DFT results

[PBEsol] Sn2TaTi3 [P-3m1], neutral Ta vacancy defect, 54-atom simulation cell: density of states within about 0.4 eV of the Fermi level = 0.839 states/eV per atom
[r2SCAN] Ag2Au9Mn [P4/mmm] (remark: not the ground state): density of states within about 0.4 eV of the Fermi level = 0.307 states/eV per atom, spin polarisation near the Fermi level = -11.50 %, largest spin moment on one atom = 4.473 μB
[LDA] Cu2Te [C2/m]: density of states within about 0.4 eV of the Fermi level = 0.233 states/eV per atom
[SOGGA11] Sr2Ti2O5 [P4/mmm], neutral O vacancy (site 1 of 2), 36-atom cell: density of states within about 0.4 eV of the Fermi level = 0.374 states/eV per atom